Simulation summary

Q: What does HSE06 give for a substitutional vanadium impurity at the zirconium site in PZT 50/50 (space group R3m, rhombohedral)?
A: The nearest-neighbour distance d_NN of V (neighbour: O), charge +1 is 1.69 Å, the off-centre displacement of the V atom at charge +1 is 0.06 Å, the nearest-neighbour distance d_NN of V (neighbour: O), charge 0 is 1.67 Å, the off-centre displacement of the V atom at charge 0 is 0.13 Å, the nearest-neighbour distance d_NN of V (neighbour: O), charge -1 is 1.91 Å and the off-centre displacement of the V atom at charge -1 is 0.10 Å.

Q: What does r2SCAN give for an In atom (bonded to 6 O; 2.96 Å from the defect) at an O vacancy holding two H (charge +2; as one H on metal and a hydroxyl; the missing O was bonded to 2 In, 1 Ga and 1 Zn; nearest metals Zn at 1.9 Å, In at 2.2 Å, Ga at 2.4 Å, In at 2.6 Å and Zn at 3.2 Å) in amorphous In-Ga-Zn oxide (In:Ga:Zn = 2:1:2) (remark: not checked against measurements; a learned potential made the glass; without the cell's charged background, about 0.2 eV higher per unit of positive charge; with the core hole its sign may differ)?
A: The In 1s binding energy shift in the initial-state approximation, relative to the In mean in the pristine film is -0.46 eV and the defect-induced initial-state shift in the In 1s binding energy of the same atom is -0.06 eV.

Q: What does r2SCAN give for a free-standing 1.12 nm thick (110) film of molybdenum (space group Im-3m, cubic) (5-atomic-layer slab, ordered N adsorption on the top side at a coverage of 7.1 × 10¹⁴ atoms/cm²)?
A: The perpendicular offset Δz of N above the highest-lying atom of the film is 1.02 Å and the shortest N–Mo adsorbate–substrate distance is 1.94 Å.

Task: estimate the B3LYP-D4/C-PCM result for the first transition state for cleavage of the Ge–Si bond in the SiGe cluster model Ge(GeH3)2(OH)-SiH3 by HF2⁻ in aqueous solution (3 further explicit waters, etchant at 1 mol/L, direct path with no adduct; at this point: Ge-F forms and Ge-Si breaks).
Answer: Ge–Si(leaving group) distance 3.284 Å, imaginary-mode frequency ν_i (magnitude) 83 cm⁻¹, Ge···F distance for the bond being formed 1.878 Å and angle between the forming bond and the leaving-group bond 170 degrees

Task: estimate the r2SCAN on rescaled PBEsol geometries result for a free-standing 0.46 nm diameter [2-1-10] nanowire of cobalt (space group P6_3/mmc, hexagonal) (4 atoms per unit cell, T = 300 K, transport along the wire axis) (remark: not checked against measurements).
Answer: G_ball 3.96 G₀, ballistic conductance normalised to cross-sectional area 1.79 ×10¹⁵ S/m², specific ballistic conductance (G/A) divided by its bulk value 1.69, conductivity relative to bulk at the same constant relaxation time 1.78 and G↑/(G↑ + G↓) in the ballistic limit (↑ = majority spin) 38 %

Task: estimate the rev-vdW-DF2//r2SCAN+rVV10 result for the reaction GeH4 → GeH3* + H* (opening one of the surface's Si-Si bonds) on Si(100)-2×1:H, with a single H on every dimer atom (simulation cell cross-section 1.18 nm²) (remark: r2SCAN+rVV10 missed its lab check on barriers).
Answer: activation barrier relative to the adsorbed state 2.19 eV and ΔE_TS (vs. separated reactants) 1.99 eV

Q: What does r2SCAN+rVV10 give for the etch step HF(g) → F (on 1 Ga) + H (on 1 O) (HF splitting its H-F bond, starting over Ga and O) on a-InGaZnO4 with 6.9 OH/nm² (1.16 nm^2 surface supercell) (remark: not checked against measurements; one patch of a glass that a learned potential made; the surface is metastable, as it has a lower form)?
A: The initial-state adsorption energy E_ads (negative values indicate binding) is -0.82 eV and the energy of the product relative to the separated reactants is -0.97 eV.

Q: What does LDA give for monoclinic (P21/c) Hf0.5Zr0.5O2 with Y on 6.25% of the cation sites and compensating vacancies on 1.56% of the O sites (clamped to the polar phase's (111) plane at +2% biaxial strain, in its own lowest orientation, one quasi-random Hf15Zr15Y2O63 cell) (remark: not checked against measurements)?
A: The energy above the polar Pca2_1 film is -0.8 meV per formula unit.